[HSE06-D3(BJ)//r²SCAN+rVV10] five-coordinate site of α-AlF3(01-12), ligand transfer F* + SiHCl(CH3)2 → H* + SiFCl(CH3)2, which hands H to a top Al atom (originally bonded to 5 F), 1.92 nm² supercell (remark: r2SCAN+rVV10 missed its lab check on barriers; a lower path may exist): reaction barrier with respect to the adsorbed reactant = 2.17 eV, transition-state energy vs. reactants at infinite separation = 1.13 eV, E_a,rev (from the adsorbed products) = 0.10 eV